Computed values

gaseous Ag(PH3)⁺, singlet, cation of: (phosphine)silver by ωB97X-D3(BJ) -> Ag-P distance 2.397 Å
gaseous Ag(PF3)⁻, singlet, anion of: (trifluorophosphine)silver by ωB97X-D3(BJ) -> Ag-P distance 2.927 Å